Ta₂NbW₃C₃ (space group P3m1) / r²SCAN+D3(BJ)-ATM / density of states within about 0.2 eV of the Fermi level: 0.317 states/eV per atom
Sr₂PdCu (space group R3m) / DFT-PBEsol / density of states within about 0.2 eV of the Fermi level: 0.650 states/eV per atom / mean Fermi velocity: 4.608 10⁵ m/s
Cu (space group Fm-3m), +2% uniaxial strain along [001], other dimensions held / HISS / density of states within about 0.2 eV of the Fermi level: 0.211 states/eV per atom / mean Fermi velocity: 15.50 10⁵ m/s
platinum ditelluride (PtTe₂) (space group P3̄m1) / PBEsol+SOC / density of states within about 0.2 eV of the Fermi level: 0.446 states/eV per atom / mean Fermi velocity: 5.002 10⁵ m/s
Mg₂Y₂CuAu₃ (space group I4mm) / DFT-HSE06 / density of states within about 0.2 eV of the Fermi level: 0.480 states/eV per atom
Ga₂Al₂N₃Sb (space group C2) / optB88-vdW / density of states within about 0.2 eV of the Fermi level: 0.050 states/eV per atom
La₂NiCu₃ (space group Pmm2) / DFT (LDA) / density of states within about 0.2 eV of the Fermi level: 0.675 states/eV per atom
HfCoGe2 (space group P4/nmm), +1.5% biaxial strain in the (110) plane / DFT-r2SCAN / density of states within about 0.2 eV of the Fermi level: 0.430 states/eV per atom / energy relative to the unstrained cell: 6.548 meV/atom / mean in-plane stress, positive in tension: 4.361 GPa
Zr₃Ti₃Si₂P (space group P6̄2m) / DFT-PBEsol / density of states within about 0.2 eV of the Fermi level: 0.373 states/eV per atom / shear modulus (Hill average): 97.73 GPa / Young's modulus (Hill average): 242.1 GPa / elastic constant C11: 285.2 GPa / elastic constant C12: 82.16 GPa / elastic constant C13: 107.4 GPa
NbZrTa₂Ge₂ (space group I4mm) / DFT-HSE06 / density of states within about 0.2 eV of the Fermi level: 0.278 states/eV per atom
V₃C (space group Cmcm) / HSE12s / density of states within about 0.2 eV of the Fermi level: 0.353 states/eV per atom
Li₂TiCrS₄ (space group P2/m) / DFT-PBEsol / density of states within about 0.2 eV of the Fermi level: 0.325 states/eV per atom / spin polarisation near the Fermi level: -68.14 % / shear modulus (Hill average): 44.11 GPa / Young's modulus (Hill average): 108.2 GPa / largest spin moment on one atom: 2.462 μB / Poisson's ratio (Hill average): 0.227
Ag₅Sn (space group R32) / DFT (LDA) / density of states within about 0.2 eV of the Fermi level: 0.277 states/eV per atom
SrMgHfPt₂ (space group I4̄m2) / HSE12s / density of states within about 0.2 eV of the Fermi level: 0.528 states/eV per atom
Nb2InC MAX phase (space group P63/mmc) / TPSS / density of states within about 0.2 eV of the Fermi level: 0.454 states/eV per atom
ZnHfPtPd (space group F-43m), on the lattice of MgHfPtPd / TM / density of states within about 0.2 eV of the Fermi level: 0.528 states/eV per atom / mean Fermi velocity: 5.708 10⁵ m/s
SnVS₃Se (space group P3m1), using the SnTaS₃Se cell parameters / r²SCAN+rVV10 / density of states within about 0.2 eV of the Fermi level: 0.488 states/eV per atom / spin polarisation near the Fermi level: 79.71 % / largest spin moment on one atom: 1.329 μB
BaSbAs (space group Amm2) / DFT-HSE06 (remark: doubtful) / density of states within about 0.2 eV of the Fermi level: 0.239 states/eV per atom
MoCuPt (space group I4mm) / rSCAN / density of states within about 0.2 eV of the Fermi level: 0.489 states/eV per atom / mean Fermi velocity: 5.099 10⁵ m/s
HfTi₃C₄ (space group Cmmm), using the NbTi₃C₄ cell parameters / HISS / density of states within about 0.2 eV of the Fermi level: 0.083 states/eV per atom
Mg₃ZrIr₄ (space group Im3̄m) / MS-PBEl / density of states within about 0.2 eV of the Fermi level: 0.305 states/eV per atom
Sn₂SSeTe₂ (space group P3m1), biaxially strained by +2% in the (0001) plane / LDA (VWN) / density of states within about 0.2 eV of the Fermi level: 0.355 states/eV per atom
HfTi₃Ge₂ (space group I4mm) / optB88-vdW / density of states within about 0.2 eV of the Fermi level: 0.975 states/eV per atom
La₂Sc₃P₄As (space group Imm2), biaxially strained by +2.4% in the (010) plane / MN15-L / density of states within about 0.2 eV of the Fermi level: 0.069 states/eV per atom